{"formula": "rhombohedral Cu₂NiSn", "sg": "R3m, #160", "case": "at 10 GPa", "xc": "DFT (PBEsol)", "DOS near EF (about ±0.2 eV) [states/eV per atom]": 0.389}
{"formula": "tetragonal MnCo₂In₃", "sg": "P4/mmm, #123", "xc": "hybrid DFT (HSE06)", "DOS near EF (about ±0.2 eV) [states/eV per atom]": 0.354, "spin polarisation in the vicinity of the Fermi level [%]": -16.97, "maximum atom-resolved spin moment [μ_B]": 4.471}
{"formula": "tetragonal Pt₂CoAl₃", "sg": "P4/mmm, #123", "xc": "WC", "DOS near EF (about ±0.2 eV) [states/eV per atom]": 0.534}
{"formula": "Ca3Cu4In2", "sg": "C2/m", "xc": "vdW-DF", "DOS near EF (about ±0.2 eV) [states/eV per atom]": 0.593}
{"formula": "orthorhombic Cd₃Sn₂SeTe₄", "sg": "Imm2, #44", "xc": "mTASK", "DOS near EF (about ±0.2 eV) [states/eV per atom]": 0.161}
{"formula": "orthorhombic NbW₂Al₆", "sg": "C222, #21", "xc": "DFT (r2SCAN)", "DOS near EF (about ±0.2 eV) [states/eV per atom]": 0.714}
{"formula": "MoReSe4", "case": "sheet, -0.5% uniaxial strain along a shortest lattice vector", "xc": "DFT (r2SCAN)", "DOS near EF (about ±0.2 eV) [states/eV per atom]": 0.486, "energy difference ΔE with respect to the unstrained lattice [meV atom⁻¹]": 0.176, "uniaxial stress as force per unit width (positive for tension) [N/m]": -0.377}
{"formula": "tetragonal BeNi₂Si", "sg": "P4/mmm, #123", "xc": "r2SCAN+rVV10", "DOS near EF (about ±0.2 eV) [states/eV per atom]": 0.414, "mean carrier speed at the Fermi energy [10⁵ m/s]": 6.607}
{"formula": "trigonal KTlZn₂Bi₂", "sg": "P-3m1, #164", "xc": "DFT (r2SCAN)", "DOS near EF (about ±0.2 eV) [states/eV per atom]": 0.070}
{"formula": "V4TiC5", "sg": "R-3m", "case": "at 3 GPa", "xc": "DFT (LDA)", "DOS near EF (about ±0.2 eV) [states/eV per atom]": 0.427}
{"formula": "trigonal TaNbC₂", "sg": "P3m1, #156", "case": "on the lattice of TaNbN2", "xc": "DFT (PBEsol)", "DOS near EF (about ±0.2 eV) [states/eV per atom]": 0.650}
{"formula": "Nb3Pt2", "sg": "I4/mmm", "xc": "AM05", "DOS near EF (about ±0.2 eV) [states/eV per atom]": 0.802}
{"formula": "rhombohedral Cu₂RhF₆", "sg": "R-3, #148", "xc": "DFT (PBEsol)", "DOS near EF (about ±0.2 eV) [states/eV per atom]": 0.826, "spin polarisation in the vicinity of the Fermi level [%]": -99.98, "maximum atom-resolved spin moment [μ_B]": 0.398}
{"formula": "trigonal CrVTiN₃", "sg": "P3m1, #156", "xc": "DFT (r2SCAN)", "remark": "not the ground state", "DOS near EF (about ±0.2 eV) [states/eV per atom]": 0.497, "spin polarisation in the vicinity of the Fermi level [%]": 41.70, "maximum atom-resolved spin moment [μ_B]": 2.356}
{"formula": "orthorhombic Zr₃AlTe", "sg": "Cmcm, #63", "xc": "hybrid DFT (HSE06)", "DOS near EF (about ±0.2 eV) [states/eV per atom]": 0.561}
{"formula": "hexagonal Nb₃Ni₂", "sg": "P6₃/mmc, #194", "xc": "DFT (r2SCAN)", "DOS near EF (about ±0.2 eV) [states/eV per atom]": 1.075}